[DFT-PBEsol] MgCd5S4Te2 in Cm: calculated widest gap near the Fermi level = 0.775 eV, calculated gap between filled and empty levels = 0.775 eV
[DFT (r2SCAN)] triclinic CoPt4Cu5 in P-1, No. 2: volume = 13 Å³/atom
[mBEEF] Ti3Fe3AsP2 in P-62m: density of states within about 0.4 eV of the Fermi level = 0.598 states/eV per atom, energy of mixing from TiFeP and TiFeAs in the P-62m structure = 1.134 meV/atom
[LC-ωPBE] WN2 in Fd-3m: calculated widest gap near the Fermi level = 5.736 eV, calculated gap between filled and empty levels = 5.736 eV